First-principles data

When an isolated slab with 6 metal-atom layers built from bulk P42/nmc Hf0.5Zr0.5O2 in the (101) orientation (Miller indices referred to a 3.6 × 3.6 × 5.2 Å cell, alternating Hf and Zr planes, clean surface) is calculated with r2SCAN+rVV10 (remark: not checked against measurements), the average metal–oxygen bond distance for surface O bonded to 3 cations is 2.23 Å, the avg. Bader charge of surface O (CN = 3) is -1.34 e, the average metal–oxygen bond distance for surface O bonded to 4 cations is 2.20 Å and the avg. Bader charge of surface O (CN = 4) is -1.33 e.